Simulation summary

evGW0 from r²SCAN predicts that Ca3NF3 (Pm-3m) has a least direct gap by evGW0 of 4.60 eV.

Quantum ESPRESSO (PBE, equivalent core) gives the F–Si–O–Si–H dimer structure under −1% strain a O 1s shift of -0.55 eV and a Si 2p shift of the left atom of 2.10 eV.

r²SCAN+rVV10 predicts that W2SCl2 (Cmcm) has a formation energy of -0.77 eV per atom.

r²SCAN gives AlReLi (P4/nmm, tetragonal) a density of 7.99 g/cm³, an energy above competing phases of 47 meV/atom, a cohesive energy of 4.43 eV/atom and a states at Fermi level of 0.62 per eV per atom.

r²SCAN+rVV10 gives the (01-12) surface of UCaO4 (R-3m, rhombohedral) a semilocal electron affinity of 4.46 eV and a semilocal ionisation energy of 7.00 eV.

r²SCAN predicts that InLi3Cs2O4 (Ccce, orthorhombic) has a formation energy of -1.74 eV per atom.

GGA-PBEsol gives Ir4AcB4 (P4_2/n, tetragonal) a net magnetic moment of 0.00 μB per atom.

r²SCAN gives Li4OI2 (I4/mmm, tetragonal) a theoretical band gap of 4.95 eV.

GGA-PBE gives Cu2NaSe2 (I4/mmm, tetragonal) a formation energy of -0.45 eV per atom.

r²SCAN predicts that BaNa4O3 (C2/m, monoclinic) has a theoretical band gap of 2.80 eV.

r²SCAN+rVV10 gives the (110) surface of Ba3Li4As4 (Immm, orthorhombic) an ionization potential of 2.52 eV.

r²SCAN+rVV10 predicts that AuSrSb (P6_3/mmc, hexagonal) has a formation energy of -1.00 eV per atom.

VASP (PBE) predicts that the 1.4-nm HfO2/0.8-nm SiO2 dielectric stack with NbN top electrode (1 Al at cap plane, 3 N at oxygen plane, 4 Re at contact plane, 4 C at second plane) has a threshold voltage of 0.485 V, a log10 of the gate leakage of -3.56 A/cm², a channel charge of 3.02 10¹²/cm² and an effective work function of 4.69 eV.

r²SCAN gives TiPbO4 (P-42_1m, tetragonal) a volume of 12.1 Å³ per atom.

r²SCAN predicts that CdK2SiO4 (I-4, tetragonal) has an electronic permittivity by r2SCAN of 2.82.

r²SCAN+rVV10 gives ThCaSi3 (Cmcm, orthorhombic) a volume of 21.5 Å³ per atom.

VASP (PBEsol with hybrid band edges) predicts that co-doped SiGe alloy (Ge fraction: 10%, Ga doping: 10^19.5/cm³, Sn doping: 10^20/cm³, growth conditions: 900 °C and 10^0 bar hydrogen) has a log10 of the holes per cm³ of 19.50, an acceptor level of 0.0396 eV, a log10 of the compensating charge per cm³ of 14.51 and a supersaturation of -0.0316 eV.

r²SCAN predicts that the (010) surface of MgLiPO4 (Cmcm, orthorhombic) has a surface energy of 0.90 J/m².

r²SCAN gives CsZrF5 (C2/c) a volume of 19.6 Å³ per atom.

r²SCAN gives the (11-20) surface of Zr2Hf (P6/mmm, hexagonal) a work function of 4.24 eV.

DD-RSH-CAM with spin-orbit coupling gives Ag3AsS4 (Pmn2_1, orthorhombic) a theoretical excess of the least direct gap over the band gap by DD-RSH-CAM of 0.00 eV.

Our DFT code (r²SCAN) predicts that InSe, doped with 10^17.45 cm⁻³ Mg, grown at 650 °C with anion share 1 has a log10 of the holes per cm³ of 17.30, an acceptor level of 0.0612 eV, a log10 of the solubility per cm³ of 15.28 and a supersaturation of 0.408 eV.

r²SCAN+rVV10, averaged at 300 K predicts that BeInF5 (P-1) has a mean hole mass of 7.43 mₑ.

VASP (PBEsol with hybrid band edges) gives SnSe doped to 10^19.7 cm⁻³ with silver and grown at 700 °C with the anion chemical potential a fraction 0.9 of the way from the anion-poor to the anion-rich limit (remark: in holes, at the solubility limit) a log10 of the doping limit per cm³ of 19.77.

HSE predicts that Cd4CsP3 (P4/mmm, tetragonal) has a theoretical least direct gap of 1.20 eV.

HSE gives AlInCaTe4 (P4/nbm, tetragonal) a theoretical band gap of 1.19 eV.

r²SCAN predicts that Cu2GdNaP2 (P-3m1, trigonal) (remark: the magnetic order is undecided) has a net magnetic moment of 1.17 μB per atom.

r²SCAN predicts that PaNdN2Se (Pnnm, orthorhombic) has a bulk modulus of 121 GPa.

r²SCAN-D4 predicts that the beryllium ZIF whose ligands have F, N and N at positions 2, 4 and 5, respectively has a density of 0.971 g/cm³ and a largest sphere that fits of 10.7 Å.

r²SCAN+rVV10 gives La3SbAs2 (P-3m1) a net magnetic moment of 0.00 μB per atom.

VASP (PBEsol with hybrid band edges) gives GaAs, doped with 10^18 cm⁻³ Be, grown at 1000 °C with anion share 0.7 a log10 of the holes per cm³ of 17.95, a log10 of the compensating charge per cm³ of 16.43, a log10 of the solubility per cm³ of 20.65 and a supersaturation of -1.28 eV.

Our DFT code (PBEsol) predicts that HfO2: monoclinic HfO2 with 1 C, 1 F and 3 H added, and 1 O removed, structure 39a19c has an energy from the start of -3.48 eV.